DFT results

Pb24O23Te (space group Amm2), (001) slab / r²SCAN+rVV10 / surface energy σ 0.16 J/m^2
KS2O3 (space group Cc) / G0W0 from r²SCAN / calculated Eg,dir − Eg (G0W0, no excitonic effects) 0.03 eV
Rb2VO3 (space group Cmce) / r²SCAN+U / crystal density 3.84 g/cm3 / decomposition energy ΔEd (compound minus competing phases) 53 meV per atom
Cs3CdTe3 (space group P-1) / r²SCAN+rVV10 / E_f -1.05 eV/atom
B2 CuBe / DFT-r2SCAN / crystal density 6.31 g/cm3 / decomposition energy ΔEd (compound minus competing phases) -2 meV per atom / cohesive energy of the solid 3.96 eV/atom / density of states at the Fermi level 0.23 per eV per atom
Zr2Zn3Ga3 (space group Pmmm), (111) slab / DFT-r2SCAN / surface energy σ 1.68 J/m^2
güggenite (Cu2MgO3) / r²SCAN+U (on a learned potential's structures, which DFT didn't relax again where its forces were small, with any size correction from that potential's own relaxations) (remark: here with no correction for the supercell's size) / Em(V_O) along the lowest-barrier path 1.43 eV
YBi3O6 (space group R-3) / r²SCAN+rVV10 / V/N 16.9 Å3/atom